DFT results

oxygen vacancy occupied by one hydrogen atom in amorphous InGaZnO₄ (quench rate 270 K/ps), site-averaged
functional: HSE06
remark: a learned potential made the glass; not checked against measurements; in r2SCAN it would probably ionise first at some sites
lowest single-hop barrier (charge +1, from H on metal to a hydroxyl): 1.35 eV
lowest single-hop barrier (charge +1, H moves among the metals): 1.47 eV

hydrogen interstitial (H_i) in a-In-Ga-Zn-O with In:Ga:Zn = 2:1:1, average of 4 sites, each surrounded by 1 In + 1 Ga
functional: HSE06
remark: a learned potential made the glass; not checked against measurements; in r2SCAN it would probably ionise first at some sites
lowest single-hop barrier (charge -1, H moves among the metals): 0.90 eV

(H₂)_i in amorphous In–Ga–Zn–O (In:Ga:Zn = 2:2:1), averaged over sites bordering voids
functional: HSE06
remark: a learned potential made the glass; not checked against measurements
lowest single-hop barrier (charge 0, H2 moves to another place): 0.71 eV
lowest single-hop barrier (charge 0, from H2 to one H on metal and a hydroxyl): 0.70 eV

hydrogen interstitial (H_i) in a-In-Ga-Zn-O with In:Ga:Zn = 5:1:3, site-averaged
functional: HSE06 (relaxed in HSE06)
remark: a learned potential made the glass; not checked against measurements; in r2SCAN it would probably ionise first at some sites; a larger cell would probably lower r2SCAN's barrier at some sites
lowest single-hop barrier (charge -1, H moves among the metals): 0.78 eV

missing oxygen atom in amorphous In-Ga-Zn oxide with In, Ga and Zn in the atomic ratio 5:1:6, O environment 1In + 3Zn, 3-site mean
functional: HSE06
remark: a learned potential made the glass; not checked against measurements
lowest single-hop barrier (charge +2, the vacancy moves): 0.55 eV

O vacancy with two H inside, in non-crystalline Ga₂O₃, site-averaged
functional: HSE06 (relaxed in HSE06)
remark: a learned potential made the glass; not checked against measurements
lowest single-hop barrier (charge 0, from two H on metals to H2): 1.42 eV
lowest single-hop barrier (charge 0, H moves among the metals): 0.88 eV
lowest single-hop barrier (charge 0, from two H on metals to one H on metal and a hydroxyl): 1.39 eV

hydrogen interstitial (H_i) in a-In-Ga-Zn-O with In:Ga:Zn = 2:1:3, site-averaged
functional: HISS
remark: a learned potential made the glass; not checked against measurements; only 10 of 28 sites gave a value; in r2SCAN it would probably ionise first at some sites; a larger cell would probably lower r2SCAN's barrier at most sites
lowest single-hop barrier (charge -1, from H on metal to a hydroxyl): 1.21 eV

hydrogen interstitial (H_i) in a-In-Ga-Zn-O with In:Ga:Zn = 3:2:1, site-averaged
functional: HSE06 (relaxed in HSE06)
remark: a learned potential made the glass; not checked against measurements
lowest single-hop barrier (charge +1, the proton moves to another O): 0.66 eV

substitutional H on an O site in amorphous indium gallium oxide (In/Ga = 3/1), average of 9 sites, each surrounded by 3 In + 1 Ga
functional: HSE06
remark: a learned potential made the glass; not checked against measurements; in r2SCAN it would probably ionise first at some sites
lowest single-hop barrier (charge +1, from H on metal to a hydroxyl): 1.18 eV

interstitial H in amorphous In2O3, mean over sites
functional: DD-PBE0
remark: a learned potential made the glass; not checked against measurements; in r2SCAN it would probably ionise first at some sites; a larger cell would probably lower r2SCAN's barrier at some sites
lowest single-hop barrier (charge -1, H moves among the metals): 0.76 eV

hydrogen interstitial (H_i) in a-In-Ga-Zn-O with In:Ga:Zn = 1:2:1, local coordination 1 Ga, mean of 7 sites
functional: HSE06
remark: a learned potential made the glass; not checked against measurements; in r2SCAN it would probably ionise first at some sites
lowest single-hop barrier (charge -1, H moves among the metals): 1.21 eV

an O vacancy in amorphous In-Zn oxide (In:Zn = 1:1), mean over 4 sites with 1 In + 3 Zn around the O site
functional: HSE06
remark: a learned potential made the glass; not checked against measurements
lowest single-hop barrier (charge +2, the vacancy moves): 0.35 eV

hydrogen interstitial (H_i) in a-In-Ga-Zn-O with In:Ga:Zn = 2:3:1, local coordination 2 In, mean of 4 sites
functional: HSE06
remark: a learned potential made the glass; not checked against measurements; in r2SCAN it would probably ionise first at some sites
lowest single-hop barrier (charge -1, H moves among the metals): 1.08 eV

hydrogen interstitial (H_i) in a-In-Ga-Zn-O with In:Ga:Zn = 1:1:4, site-averaged
functional: HSE06 (relaxed in HSE06)
remark: a learned potential made the glass; not checked against measurements; only 11 of 24 sites gave a value; in r2SCAN it would probably ionise first at some sites; a larger cell would probably lower r2SCAN's barrier at most sites
lowest single-hop barrier (charge -1, from H on metal to a hydroxyl): 1.16 eV

missing oxygen atom in amorphous In-Ga-Zn oxide with In, Ga and Zn in the atomic ratio 4:2:3, site-averaged
functional: r2SCAN
remark: a learned potential made the glass; not checked against measurements
lowest single-hop barrier (charge +2, the vacancy moves): 0.58 eV

O vacancy holding two H in amorphous In-Ga oxide (In:Ga = 1:2), site-averaged
functional: r2SCAN
remark: a learned potential made the glass; not checked against measurements
lowest single-hop barrier (charge 0, H moves among the metals): 0.83 eV

vacant O site in amorphous Ga–Zn oxide (Ga:Zn = 5:1), mean value for 17 oxygen sites, each 3-fold coordinated by gallium
functional: HSE06
remark: a learned potential made the glass; not checked against measurements
lowest single-hop barrier (charge +2, the vacancy moves): 0.67 eV

interstitial H in amorphous In-Ga-Zn oxide (In:Ga:Zn = 3:1:1), mean over sites
functional: HSE06
remark: a learned potential made the glass; not checked against measurements; only 6 of 32 sites gave a value; a larger cell would probably lower r2SCAN's barrier at most sites
lowest single-hop barrier (charge -1, from H on metal to a hydroxyl): 0.77 eV

vacant O site in amorphous Ga–Zn oxide (Ga:Zn = 2:1), site-averaged
functional: HSE06
remark: a learned potential made the glass; not checked against measurements
lowest single-hop barrier (charge +2, the vacancy moves): 0.81 eV

hydrogen interstitial (H_i) in a-In-Ga-Zn-O with In:Ga:Zn = 3:1:2, site-averaged
functional: HISS
remark: a learned potential made the glass; not checked against measurements
lowest single-hop barrier (charge +1, the proton moves to another O): 0.73 eV

interstitial hydrogen in amorphous indium zinc oxide (In:Zn = 1:2), site-averaged
functional: HSE06
remark: a learned potential made the glass; not checked against measurements; in r2SCAN it would probably ionise first at some sites; a larger cell would probably lower r2SCAN's barrier at some sites
lowest single-hop barrier (charge -1, H moves among the metals): 0.70 eV

O vacancy filled by one H in amorphous In-Ga-Zn oxide, In:Ga:Zn atomic ratio 2:1:2, site-averaged
functional: HSE06
remark: a learned potential made the glass; not checked against measurements
lowest single-hop barrier (charge +1, H moves among the metals): 1.75 eV

substitutional H on an O site in amorphous indium gallium oxide (In/Ga = 1/5), average of 9 sites, each surrounded by 1 In + 2 Ga
functional: HSE06
remark: a learned potential made the glass; not checked against measurements
lowest single-hop barrier (charge +1, from H on metal to a hydroxyl): 1.36 eV

an O vacancy in amorphous In-Ga-Zn oxide (In:Ga:Zn = 10:1:1), mean over 3 sites with 3 In + 1 Zn around the O site
functional: HSE06
remark: a learned potential made the glass; not checked against measurements
lowest single-hop barrier (charge +2, the vacancy moves): 0.74 eV